r²SCAN + spin-orbit coupling gives conduction electrons in defect spinel O8Ti3Zn2 a Seebeck coefficient at 900 K and a carrier concentration of 1e+21 cm⁻³ of -89 μV K⁻¹.
HSE06 + spin-orbit coupling gives electrons in Ba2TiSnO6 (Fm-3m) a Seebeck coefficient at 900 K and a carrier concentration of 1e+21 cm⁻³ of -227 μV K⁻¹.
HSE06 + spin-orbit coupling gives hole transport in hexagonal strontium nickelate (P63/mmc) a Seebeck coefficient at 900 K and a carrier concentration of 1e+18 cm⁻³ of 874 μV K⁻¹, a Seebeck coefficient at 900 K and a carrier concentration of 1e+19 cm⁻³ of 676 μV K⁻¹, a Seebeck coefficient at 900 K and a carrier concentration of 1e+20 cm⁻³ of 478 μV K⁻¹ and a Seebeck coefficient at 900 K and a carrier concentration of 1e+21 cm⁻³ of 281 μV K⁻¹.
HSE06 + spin-orbit coupling predicts that hole transport in monoclinic AgAsSnTe3 (P21/m) has a Seebeck coefficient at 900 K and a carrier concentration of 1e+18 cm⁻³ of -77 μV K⁻¹ and a Seebeck coefficient at 900 K and a carrier concentration of 1e+19 cm⁻³ of 139 μV K⁻¹.